RuAl (CsCl prototype), Σ5 (310)[001] symmetric tilt GB, Mn on Ru site, Ru-site substitution at the site of greatest compression, GB area per solute 0.84 nm² | DFT (r2SCAN) (remark: not checked against measurements) | segregation energy E_seg (zero: solute substituting in bulk RuAl, negative: bound): 0.70 eV
Cu substituting for Ru at the coincidence interface of RuAl(110) with Si-terminated 3C-SiC(111), substituting at the most open Ru lattice site, areal density one solute per 1.64 nm², 13:20 cell matching, rotation angle 16.1°, SiC in-plane strains of 0.8% and -1.3% | DFT (r2SCAN) (remark: not checked against measurements; an idealized interface, with no sites tried inside the SiC; the host has moments that may be an artifact) | segregation energy E_seg (zero: solute substituting in bulk RuAl, negative: bound): 0.64 eV
Mn on the Ru site at the coincidence interface between RuAl(110) and N-terminated TiN(111), one solute atom per 1.64 nm², with TiN strained 1.7% and -1.2% to fit a 13:21 surface-cell match at 11.3° rotation | RPBE (remark: not checked against measurements; an idealized interface, with no sites tried inside the TiN) | segregation energy at the most stable site, relative to a substitutional site in bulk RuAl (negative = favorable segregation): -0.68 eV
Cl substituting for Al at the coincidence interface of RuAl(110) with Ta-terminated WC-type TaN(0001), substituting for Al 0.5 Å from the interface plane, one solute atom per 1.51 nm², matched at 6:10 surface cells, rotated by 24.7°, TaN strained by 1.6% and -0.5% | DFT (r2SCAN) (remark: not checked against measurements; an idealized interface, with no sites tried inside the TaN) | segregation energy E_seg (zero: solute substituting in bulk RuAl, negative: bound): -0.23 eV
S substituting for Al at the metastable form of the coincidence interface of RuAl(110) with O-terminated α-quartz SiO2(0001), one solute atom per 1.26 nm², with SiO2 strained 1.1% and -1% to fit a 10:6 surface-cell match at 0° rotation | DFT-PBEsol (remark: not checked against measurements; an idealized interface, with no sites tried inside the SiO2; the partner has distorted; the clean interface may be only metastable; the interface was relaxed in a higher electronic state; the solute relaxes over 1 Å off that site) | segregation energy at the most stable site, relative to a substitutional site in bulk RuAl (negative = favorable segregation): -0.96 eV